Computed values

Compound & Space group & Case & Theory & Remark & Result \\
\hline
Ga$_5$Pd & I4/mcm & DFT-r2SCAN optimised crystal structure & HSE06 + Boltzmann transport with a constant mean free path & the same calculation in r2SCAN missed its lab check; so anisotropic that a polycrystal's value can lie far from the mean & apparent Hall density at T = 295 K based on the magnitude of the average R$_H$ 2.69 ×10²² cm⁻³; Hall mobility at 295 K normalized to a 1 nm mean free path 1.22 cm²/Vs \\
CO(ads) → C(ads) + O(ads) on NiAl(110) with Al/Ni termination & - & - & harmonic transition-state theory on optB88-vdW//rev-vdW-DF2 & the same calculation in rev-vdW-DF2 missed its lab check on barriers & log10(k$_1$/s⁻¹), forward step, T = 200 °C -4.0; log10(k$_1$/s⁻¹), forward step, T = 300 °C -1.3; log10(k$_1$/s⁻¹), forward step, T = 400 °C 0.7; log10 k$_b$ (s⁻¹ per site, unit coverages) at 300 °C -3.3; log₁₀ of the surface reaction probability per collision from the gas phase at 300 °C -6.6 \\
amorphous InGaZnO4 & - & Zn atom (bonded to 4 O; 3.80 Å from the defect) at an O vacancy holding one H (charge -1; as H on metal; the missing O was bonded to 1 Ga and 2 Zn; nearest metals Ga at 1.7 Å, Zn at 1.9 Å, Zn at 2.1 Å, Ga at 3.2 Å and Ga at 3.6 Å) & LAK on r²SCAN geometries & such values missed their lab check; a learned potential made the glass; it may ionize in a larger cell; metals trap two of the electrons, and in HSE06 such forms are almost never as stable as charge +1 & zinc-67 quadrupolar coupling C_Q -16.2 MHz \\
β-Ga2O3 (C2/m) with W on 1.67% of the Ga sites (6.3×10²⁰ cm⁻³) & - & periodic array of neutral dopants, site beside 6 O, at the undoped r2SCAN lattice, site symmetry m, no spin-orbit coupling & LAK on r²SCAN geometries & not checked against measurements; dopant states pin the Fermi level, so the carrier count is an estimate & mean energy of the majority-spin W d level in the conduction band (above the valence band edge) 3.47 eV; bottom of the majority-spin W d level in the conduction band (above the valence band edge) 3.42 eV; top of the majority-spin W d level in the conduction band (above the valence band edge) 3.52 eV; filling of the majority-spin W d level in the conduction band 96 %; share on W of the majority-spin W d level in the conduction band 78 % \\
surface reaction Mo(C$_6$H$_6$)$_2$_ads → Mo(C$_6$H$_6$)_ads + C$_6$H$_6$_ads on Mo(110) with a H precoverage of 4.6 × 10¹⁴ atoms/cm² & - & supercell area of 1.75 nm² & harmonic transition-state theory on RPBE//rev-vdW-DF2 & a lower path, on which other bonds change too, may exist; the path may rise further; any barrier to entering the layer is left out; only an estimate, as no saddle converged; may be too fast, as any rise to the separated fragments isn't counted & log10 of the unblocked reaction probability per gas-surface encounter at 300 °C (no blocking by the layer) -10.6 \\
Ti(HI)(NH)I2 adsorbed on N/Ti-terminated TiN(100) & - & - & rev-vdW-DF2 & this method missed its lab check; some starts fell apart, so it may be short-lived & E$_f$ (vs. Ti(s), HI(g), NH$_3$(g), H$_2$(g)) -5.57 eV \\
α-phase Al$_2$O$_3$(0001) surface after hydroxylation, with an areal density of bridging OH of 15.3 nm⁻² & - & reaction O-H* + HfBr4 → O-HfBr3* + HBr (first ligand exchange), 1.37 nm² supercell & transition-state theory on r²SCAN+rVV10 & this method missed its lab check on barriers; a lower path may exist & log₁₀ of the first-order rate constant for reaction from the adsorbed state, in s⁻¹, at 100 °C -5.1; log₁₀ of the first-order rate constant for reaction from the adsorbed state, in s⁻¹, at 200 °C -1.2; log₁₀ of the first-order rate constant for reaction from the adsorbed state, in s⁻¹, at 300 °C 1.4; log₁₀ of the first-order rate constant for reaction from the adsorbed state, in s⁻¹, at 400 °C 3.2 \\
reaction of SiF$_4$ with HCOOH to form SiF$_3$OCHO and HF in the gas phase & - & - & transition-state theory with Eckart tunneling on PBE0-D3(BJ)//ωB97X-D3(BJ) & the same calculation in ωB97M-V missed its lab check on rates & base-10 logarithm of the limiting high-pressure rate constant k$_∞$ in cm³ molecule⁻¹ s⁻¹ at 100 °C -20.7; base-10 logarithm of the limiting high-pressure rate constant k$_∞$ in cm³ molecule⁻¹ s⁻¹ at 200 °C -19.3; base-10 logarithm of the limiting high-pressure rate constant k$_∞$ in cm³ molecule⁻¹ s⁻¹ at 300 °C -18.4; base-10 logarithm of the limiting high-pressure rate constant k$_∞$ in cm³ molecule⁻¹ s⁻¹ at 400 °C -17.8 \\
amorphous In-Ga-Zn oxide (In:Ga:Zn = 1:1:2) & - & O atom (of a hydroxyl; neighbours Ga at 1.88 Å (which has 4 O), Zn at 2.03 Å (3 O), In at 2.30 Å (6 O); H at 1.033 Å; 1.03 Å from the defect) at interstitial H (charge -1; as a hydroxyl; nearest metals Ga at 2.3 Å, Zn at 2.4 Å, Zn at 2.5 Å, Ga at 2.6 Å and In at 2.8 Å) & r²SCAN & not checked against measurements; a learned potential made the glass; metals trap two of the electrons, and in HSE06 such forms are almost never as stable as charge +1; includes a lasting rearrangement of the glass; without the cell's charged background, about 0.2 eV higher per unit of positive charge; with the core hole its sign may differ & initial-state O 1s binding energy relative to the average for oxygen in the defect-free film 0.97 eV; defect-induced initial-state shift in the O 1s binding energy of the same atom 0.34 eV \\
the gas-phase dissociative ionization e⁻ + GePhCl3 → GePhCl2 + Cl⁺ + 2 e⁻ & - & - & B2GP-PLYP-D3(BJ)//ωB97X-D3(BJ) & not checked against measurements & reaction threshold energy from thermochemistry at 0 K 16.85 eV \\
α-cristobalite SiO2(101) with 4.9 single silanols per nm² & - & band of the bend of CH bonded to two C (mixed with the rock of CH3 bonded to O; the 2nd highest in wavenumber of 7 such; 2 modes per cell) at the reacting site after the step O-H* + SiPh(OMe)3 → O-SiPh(OMe)2* + MeOH, 1.6 nm² cell & rev-vdW-DF2 & not checked against measurements; the product may have lower forms & IR intensity per cell from the dynamic dipole normal to the surface 0.4 km/mol \\
gaseous OsO2Cl & - & name: chlorodioxoosmium & binary-encounter-Bethe (BEB) theory on Hartree-Fock orbitals with an ωB97M-V threshold & not checked against measurements; Hartree-Fock's electronic state may differ from DFT's & total electron-impact ionization cross section Q$_{ion}$(12 eV) 0.0953 Å²; total electron-impact ionization cross section Q$_{ion}$(15 eV) 0.631 Å²; total electron-impact ionization cross section Q$_{ion}$(20 eV) 2.42 Å²; total electron-impact ionization cross section Q$_{ion}$(30 eV) 5.45 Å²; total electron-impact ionization cross section Q$_{ion}$(50 eV) 8.25 Å²; total electron-impact ionization cross section Q$_{ion}$(70 eV) 9.12 Å² \\